DFT results

Y$_{4}$O$_{4}$S$_{3}$ in Amm2
functional: r²SCAN
average longitudinal optical (LO) phonon energy: 47 meV

zinc thiogallate in P$\bar{4}$2m
functional: r²SCAN
average longitudinal optical (LO) phonon energy: 38 meV

delta-tantalum oxynitride
functional: r²SCAN
average longitudinal optical (LO) phonon energy: 82 meV

Sr$_{2}$PdF$_{6}$ in Cmce
functional: r²SCAN
average longitudinal optical (LO) phonon energy: 42 meV

MgHgZn$_{2}$Se$_{4}$ in I$\bar{4}$2m
functional: r²SCAN+rVV10 and r²SCAN
average longitudinal optical (LO) phonon energy: 23 meV

La$_{3}$Cu$_{3}$Sb$_{4}$ in I$\bar{4}$3d
functional: r²SCAN
average longitudinal optical (LO) phonon energy: 17 meV

full-Heusler Sr$_{2}$AuBi
functional: r²SCAN+rVV10 and r²SCAN
average longitudinal optical (LO) phonon energy: 15 meV

indium(I) iodide in Cmcm
functional: r²SCAN+rVV10 and r²SCAN
average longitudinal optical (LO) phonon energy: 13 meV

In$_{2}$GaAlS$_{6}$ in C2/c
functional: r²SCAN
average longitudinal optical (LO) phonon energy: 34 meV

3C-SiC in F-43m
functional: r²SCAN
average longitudinal optical (LO) phonon energy: 121 meV

ZrPdSn in F-43m
functional: r²SCAN
average longitudinal optical (LO) phonon energy: 27 meV

Al2SeO6 in Pnnm
functional: r²SCAN
average longitudinal optical (LO) phonon energy: 96 meV